First-principles data

According to r2SCAN+U, Ba2Fe2GeO7 [P21] has a calculated band gap Eg of 2.97 eV.

At the HSE06 level, CdCs₂SiO₄ [No. 29] shows a calculated band gap Eg of 4.65 eV.

According to HSE06, Zr₂CaO₂N₂ [No. 62] has a calculated band gap Eg of 3.78 eV.

At the r2SCAN+rVV10 level, AlIn₃As₄ [No. 215] shows a calculated band gap Eg of 0.74 eV.